Calculated properties

crystal & symmetry & case & method & remark & result \\
\hline
β-silver gallium oxide & - & sheared by +5.4% between the [001] and [010] axes & PET-OMat-S (machine-learned potential) & - & total energy per atom referenced to zero strain 2.585 meV/atom; shearing stress 1.117 GPa \\
Mg4IrPdIn2 & P-6m2 & - & LDA & - & volume per atom 18.7 A^3/atom \\
GeHf$_{2}$O$_{8}$Zr & Cmmm & - & M06-SX & - & calculated energy band gap 4.69 eV \\
Rh4Sb4SeS3 & R3 & +3% biaxial strain in the (0001) plane & SCAN+rVV10 & - & calculated direct gap E$_{g}$,dir 1.248 eV \\
NaSSeY & R3m & - & LDA & - & calculated energy band gap 1.83 eV \\
GaInMgO$_{6}$Zn$_{2}$ & Pm & +0.5% equibiaxial strain in (001) & PBE0@PBE & - & calculated direct gap E$_{g}$,dir 3.438 eV \\
Cd$_{2}$ZnC$_{10}$N$_{4}$O$_{8}$H$_{14}$Cl$_{4}$ & P$\bar{1}$ & - & HSE06 & - & formation enthalpy -0.67 eV per atom \\
CuPt-ordered AsIn$_{2}$Sb & - & under an applied pressure of 2 GPa & r2SCAN & - & volume per atom 30.7 A^3/atom \\
CdF$_{6}$MgTl$_{2}$ & P4/mmm & under an applied pressure of 6 GPa & PBEsol & - & electron effective mass m* 0.44 m0 \\
Ni$_{3}$P$_{2}$ & P$\bar{4}$m2 & +3% [100] uniaxial strain & r2SCAN & - & c-axis lattice parameter 5.764 Å; mass per unit volume 6.530 g/cm3; mean distance to the closest neighbouring atom 2.192 Å; shortest P–neighbor distance in the first coordination shell 2.180 Å; d$_{max}$ from P to its first coordination shell 2.377 Å; mean lateral strain ε$_{lat}$ -1.210 % \\
Ir$_{7}$Ni & I4/mmm & - & HSE06 & - & volume per atom 13.6 A^3/atom \\
CuInSnTe$_{4}$ & I$\bar{4}$ & - & MACE-MPA-0 (machine-learned potential) & without LO-TO splitting & ω$_{max}$(Γ) 170 cm⁻¹ \\